Simulation summary

- CdBeSe<sub>2</sub> [Pna2<sub>1</sub>], vacancy on the selenium sublattice, 4a (0.11, 0.15, 0.6): r²SCAN with HSE06 band edges transition level ε(+2/0) measured from the VBM 1.18 eV, transition level ε(+2/0) measured down from the CBM 1.64 eV
- Cu<sub>2</sub>MgSiS<sub>4</sub> [Pmn2<sub>1</sub>], cobalt atom occupying a magnesium lattice site, in the growth environment that most promotes this defect: r²SCAN with HSE06 band edges E<sub>form</sub> (E<sub>F</sub> at midgap) 0.03 eV
- LiSrBi [Pnma], (101) surface, ending in Bi over 2 Sr, from the bulk band edges: r²SCAN+rVV10 E<sub>vac</sub> − E<sub>CBM</sub> 2.19 eV
- 21R-silicon carbide, (10-11) face, Si-terminated, with C, Si, C and Si beneath: DFT-r2SCAN work function φ 4.81 eV [experimental value: SiC (phase not stated): work function = 3.5 eV (thermionic emission)]
- double perovskite Ba<sub>2</sub>ScSbO<sub>6</sub>, antimony-on-scandium antisite defect: r²SCAN with HSE06 band edges (remark: further charges may be stable) transition level ε(+2/0) measured from the VBM 2.96 eV, transition level ε(+2/0) measured down from the CBM 2.39 eV
- PNF2 [Cmc21], S on F's site, in the growth that favours it most: r²SCAN+rVV10 with HSE06 band edges defect formation energy of the +1 charge state for E<sub>F</sub> at the valence band edge 0.07 eV, defect formation energy of the 0 charge state for E<sub>F</sub> at the valence band edge 2.02 eV, defect formation energy of the -1 charge state for E<sub>F</sub> at the valence band edge 5.33 eV
- CaLaCuSe<sub>2</sub>S [Cmcm], (001) face, terminated by a half-occupied layer of CaCuS, with Se beneath, from the bulk band edges: DFT-r2SCAN ionization potential 5.37 eV
- Ba<sub>2</sub>Pd(PO<sub>4</sub>)<sub>2</sub> [C2/m], (001) face, O-terminated, with O and Ba beneath, from the bulk band edges: DFT-r2SCAN E<sub>vac</sub> − E<sub>CBM</sub> 3.39 eV
- alpha-quartz silica [P3<sub>2</sub>21], carbon-tin pair (C<sub>Si</sub>–Sn<sub>Si</sub>): DFT-HSE06 (remark: the host may rearrange around C_Si–Sn_Si(-1)) acceptor ionization energy (0/-1) 5.83 eV, transition level ε(0/-1) measured down from the CBM 1.95 eV
- Mn3Fe2Si3 [P63/mcm], (10-11) surface, ending in Mn over FeSi: DFT-r2SCAN work function φ 4.18 eV
- AgZnGaS<sub>3</sub> [Cm], zinc-on-silver antisite defect: DFT-HSE06 transition level ε(+1/0) measured from the VBM 1.90 eV, donor ionization energy (+1/0) 0.03 eV
- Ge<sub>2</sub>P<sub>2</sub>S<sub>6</sub> [Pc], arsenic atom occupying a sulfur lattice site, 2a site, fractional coordinates 0.2, 0.07, 0.34, growth limit where the defect forms most readily: r²SCAN+rVV10 with HSE06 band edges defect formation energy of the +3 charge state for E<sub>F</sub> at the valence band edge 0.65 eV, defect formation energy of the +2 charge state for E<sub>F</sub> at the valence band edge 0.15 eV, defect formation energy of the +1 charge state for E<sub>F</sub> at the valence band edge 0.43 eV, defect formation energy of the 0 charge state for E<sub>F</sub> at the valence band edge 1.12 eV, defect formation energy of the -1 charge state for E<sub>F</sub> at the valence band edge 2.13 eV
- lanthanum tritelluride (LaTe<sub>3</sub>) [Cmcm]: r²SCAN+rVV10 energy of exfoliation 22.0 meV/Å², exfoliation energy per atom 53 meV per atom, monolayer density of states at the Fermi level 0.20 per eV per atom, single-layer work function Φ 5.22 eV, vertical distance between the top and bottom atoms of a layer 9.54 Å
- C<sub>4</sub>H<sub>5</sub>CdN<sub>2</sub>O<sub>4</sub>P [P2<sub>1</sub>/c], (100) face, terminated by H (out of CHN), with CN (out of CHN) and C<sub>2</sub>H<sub>2</sub> beneath, from the bulk band edges: DFT-HSE06 ionization potential 6.71 eV
- Ag<sub>3</sub>TaTe<sub>4</sub> [P-43m], (111) face, terminated by 3 Ag, with 4 Te beneath: r²SCAN+rVV10 work function φ 5.81 eV
- indium gallium zinc oxide (ZnInGaO<sub>4</sub>) [R3m], cobalt atom occupying a gallium lattice site: r²SCAN with HSE06 band edges FWHM at room temperature of the luminescence from electron capture by a centre of charge +1 0.63 eV
- CaZn<sub>2</sub>Sb<sub>2</sub> [P-3m1], zinc-on-calcium antisite defect, in the growth environment that most promotes this defect: r²SCAN+rVV10 with HSE06 band edges (remark: further charges may be stable) defect formation energy of the 0 charge state for E<sub>F</sub> at the valence band edge 0.69 eV, defect formation energy of the -2 charge state for E<sub>F</sub> at the valence band edge 1.32 eV
- Mg<sub>2</sub>Si<sub>2</sub>AsP<sub>3</sub> [C2], (30-1) face, P-terminated, with Mg<sub>2</sub>Si<sub>2</sub>AsP beneath, from the bulk band edges: DFT-HSE06 ionization potential 5.92 eV
- barium antimonate (BaSb<sub>2</sub>O<sub>6</sub>) [P-31m], vacancy on the antimony sublattice: r²SCAN with HSE06 band edges number of unpaired electrons in the +1 charge state 0.00, number of unpaired electrons in the 0 charge state 1, number of unpaired electrons in the -1 charge state 0.00, number of unpaired electrons in the -2 charge state 1, number of unpaired electrons in the -3 charge state 0.00, number of unpaired electrons in the -4 charge state 1
- Zn2SnO4 [P4122], Zn on Sn's site: r²SCAN with HSE06 band edges (remark: further charges may be stable) transition level ε(-1/-2) measured from the VBM 1.95 eV, transition level ε(-1/-2) measured down from the CBM 1.31 eV
- C<sub>18</sub>H<sub>6</sub>Ca<sub>3</sub>O<sub>12</sub> [R-3], (0001) face, Ca-terminated, with 3 O beneath: r²SCAN+rVV10 surface energy γ 0.46 J m-2
- lanthanum lutetium oxide (LaLuO<sub>3</sub>) [Pnma], (001) face, terminated by 2 O, with O beneath, from the bulk band edges: DFT-r2SCAN ionization potential 5.07 eV
- rhombohedral lanthanum aluminate, lithium interstitial migration, 1+ charge state: CCSD(T) embedded in RPA+ (remark: this method missed its lab check) E<sub>m</sub> (3D) 0.65 eV
- Y<sub>2</sub>VO<sub>4</sub>(PO<sub>4</sub>) [I-4m2], (100) face, O-terminated, with O and Y<sub>2</sub>VO<sub>4</sub>P beneath: DFT-r2SCAN surface energy γ 0.67 J m-2
- Ag<sub>2</sub>CdSiTe<sub>4</sub> [I-42m], cadmium-on-silver antisite defect, in the growth environment that most promotes this defect: r²SCAN+rVV10 with HSE06 band edges E<sub>form</sub> (E<sub>F</sub> at midgap) 0.48 eV
- anorpiment (arsenic trisulfide) [P-1], (001) face, S-terminated, with As, S, As, S and S beneath, from the bulk band edges: r²SCAN+rVV10 ionization potential 5.70 eV
- CoIn<sub>2</sub>SnO<sub>6</sub> [R3]: DFT-r2SCAN Co-projected spin moment magnitude from a calculation with spin-orbit coupling 2.56 Bohr magnetons
- Hf<sub>2</sub>In [I4/mmm], (001) face, In-terminated, with Hf beneath and, on the other side, Hf-terminated, with Hf beneath: DFT-r2SCAN average surface energy 1.65 J m-2, average of the principal surface stresses (mean of both faces, tension positive) 0.7 N/m
- U<sub>2</sub>O<sub>2</sub>IBr [P4mm]: r²SCAN+rVV10 ΔE<sub>f</sub> -2.60 eV atom⁻¹
- strontium disulfide (SrS<sub>2</sub>) [I4/mcm], (101) face, terminated by a half-occupied layer of Sr, with S beneath, from the bulk band edges: DFT-r2SCAN ionization potential 3.61 eV
- CaMg<sub>2</sub>Bi<sub>2</sub> [P-3m1], iron atom occupying a magnesium lattice site, in the growth environment that most promotes this defect: r²SCAN+rVV10 with HSE06 band edges E<sub>form</sub> (E<sub>F</sub> at midgap) 1.35 eV
- (Ga<sub>0.95</sub>Al<sub>0.05</sub>)<sub>2</sub>Se<sub>3</sub> [Cc], random-alloy phase: DFT-r2SCAN average Ga–Se nearest-neighbor distance 2.43 Å, average Al–Se nearest-neighbor distance 2.41 Å